Formula & System & Functional & Remark & In 3d chemical shift in binding energy, referenced to the average of all In sites in the defect-free film [eV] \\
\hline
InGaZnO$_4$ with an amorphous structure & In atom (neighbours O at 2.05, 2.09, 2.12, 2.12 and 2.23 Å; nearest metal Zn at 2.97 Å), defect-free, quenched sample 3 & r2SCAN ΔSCF & not checked against measurements; a learned potential made the glass & -0.05 \\